Task: estimate the r²SCAN result for the (111) surface of YbIn3 in Pm-3m (10.5 Å film).
Answer: surface energy per unit area 0.77 J m-2